Computed values

a short-circuited Mo(110)/Hf$_{0.5}$Zr$_{0.5}$O$_{2}$(001)/Mo(110) capacitor with a polar Pca2_1 film (8 cation monolayers of ordered alloy, misfit taken up by straining the bcc Mo, abrupt interfaces, no domain walls, 1/2 ML of N added at the top interface (ML = one per outermost cation), downward polarization referred to cubic fluorite) was studied in LDA on r2SCAN+rVV10 geometries (remark: not checked against measurements), where its out-of-plane E-field in the film (negative if depolarizing) equals 0.8 MV/cm.